r2SCAN+rVV10 predicts that the rubidium bismuth plutonium selenide Rb2BiPuSe4 in P2/m has a shortest Pu–Se bond length of 2.94 Å, a shortest Bi–Se bond length of 2.97 Å and a shortest Rb–Se bond length of 3.41 Å. r²SCAN gives Cs2TcClF5 in I4mm an n-type DOS effective mass of 39 m_e, an electron effective density of states (Nc) at 300 K of 6.2e+21 cm^-3, a CB1–CB2 separation within the CBM spin channel of 0.00 eV, a density-of-states mass md* for holes of 29 m_e, a VB effective density of states at 300 K of 4e+21 cm^-3 and an energy separation to the next valence band of the same spin of 0.02 eV. r2SCAN+rVV10 gives the calcium aluminum telluride CaAl4Te7 in Pmn2_1 a Vzz at the Ca nucleus of -1.73 ×10²¹ V/m², an EFG asymmetry parameter η at the Ca site of 0.87, a magnitude of the Ca quadrupole coupling constant of 1.70 MHz and a frequency of the uppermost Ca NQR line of 0.335 MHz. r²SCAN predicts that Ca2MgAu2Al3 intermetallic in Cm has a shortest Au–Al bond length of 2.61 Å, a shortest Mg–Au bond length of 2.71 Å and a shortest Ca–Au bond length of 2.93 Å. r²SCAN gives Rh7Sn intermetallic in Fm-3m a stiffness matrix element C11 of 369 GPa, a stiffness matrix element C12 of 193 GPa and a stiffness matrix element C44 of 163 GPa. r²SCAN predicts that Ti3AuAl2 in Cmmm has a bulk modulus of 128 GPa. r2SCAN+rVV10 gives C20H8S2 in P21/c a hull distance of 160 meV atom⁻¹, an E_coh of 5.89 eV/atom and a mass per unit volume of 1.66 g/cc. r²SCAN predicts that the potassium silver zinc fluoride K3AgZn2F9 in P-3m1 has a magnetic moment per atom of 0.1 μ_B/atom. r²SCAN predicts that the copper vanadium oxide CuVO3 in Im-3 has a spin polarisation at the Fermi level of -100 %. HSE06 gives ordered inverse spinel magnesium gallium oxide in P4_122 a calculated E_gap of 4.8 eV. r2SCAN+U shifted to the HSE06 gap predicts that the cerium tungsten oxide Ce4WO10 in I4/m has a n(0) of 2.59, an electronic dielectric constant of 6.71, a n(589 nm) of 2.71, a long-wavelength Δn of 0.008, a birefringence (λ = 589 nm) of 0.131 and a photon energy hν at the 1 per micron onset of direct absorption of 1.53 eV. r2SCAN+U predicts that Tl2NpTe2O8 in P-1 has a maximum integrated spin magnetization within an atomic sphere of 0.83 μB. r²SCAN gives LaNiGeSi in Cmcm an electron occupation of the 4s subshell per germanium atom of 1.3, an occupied Ge 4s band centre relative to EF of -8.68 eV, an electron occupation of the 4p subshell per germanium atom of 2.8, an occupied Ge 4p band centre relative to EF of -2.92 eV, an electron occupation of the 3p subshell per silicon atom of 2.9 and an occupied Si 3p band centre relative to EF of -3.46 eV. r²SCAN predicts that MgPdCuZn intermetallic in F-43m has a stiffness matrix element C11 of 125 GPa, a stiffness matrix element C12 of 111 GPa and a stiffness matrix element C44 of 70.4 GPa. r2SCAN+rVV10 gives the rubidium thallium bromide RbTl5Br6 in C2/m a hull distance of 30 meV atom⁻¹, an E_coh of 2.89 eV/atom, a mass per unit volume of 6.00 g/cc and a DFT+SOC formation energy of -1.025 eV/atom. HSE06 predicts that GeSCl2 in Pnna has a calculated minimum direct energy gap of 4.29 eV and a calculated fundamental gap including spin–orbit effects of 4.20 eV.